First-principles data

zinc-blende GaAs in F-43m, Si on As's site next to a vacancy of As, charge -1, spin 1/2, about C1 symmetry, nucleus: As with 4 Ga at 2.44 to 2.48 Å, 2.48 Å from the atom with the most spin
functional: HSE06
remark: this charge is never the stable one; the isotropic part lacks core polarization; in a test radical the isotropic part was over 25% off the all-electron value
principal ⁷⁵As hyperfine value (smallest in size): 98.7 MHz
principal ⁷⁵As hyperfine value (middle in size): 103 MHz
principal ⁷⁵As hyperfine value (largest in size): 155 MHz